Simulation summary

| compound | space group | case | functional | remark | result |
|---|---|---|---|---|---|
| zinc-blende AlAs | F-43m | Si substituting for Al, 1 in 16 | PBE | doubtful: the moment doesn't fit the electron count, so bands are partly filled on this k-mesh | net spin moment of the cell 0.703 μB; largest spin moment on one atom 0.085 μB |
| Mg2ZnSSe2 | I-4m2 | As substituting for Zn, 11.1% As | r2SCAN | - | net spin moment of the cell 1 μB; largest spin moment on one atom 0.326 μB |
| Cu₃In₂AlO₆ | C2/m | neutral V_Cu (4-fold site), 36-atom host supercell | PBEsol | doubtful | net spin moment of the cell 1 μB |
| Zn₃Al₂S₆ | R3 | N_S (site 3 of 4), 1 in every 18 substituted | r2SCAN | - | net spin moment of the cell 1.001 μB; largest spin moment on one atom 0.605 μB |